Mo (space group Im-3m), W-C pair (W on Mo's site and interstitial C), 108-site supercell by DFT (r2SCAN) (remark: not checked against measurements) -> binding energy (of the most stable configuration found, positive if they attract) 0.016 eV
Ru (space group No. 194), Cu_Ru-C_i pair, supercell of 96 sites, pair distance 4.48 Å, 1 shared host neighbour, C with 6 neighbouring Ru by PBEsol on rescaled r²SCAN geometries (remark: not checked against measurements) -> binding energy (positive if they attract) 0.049 eV